Simulation summary

1. monoclinic NbVW2 (C2/m): DFT-PBEsol energy relative to the P2/m order with 50% unlike pairs -2.495 meV/atom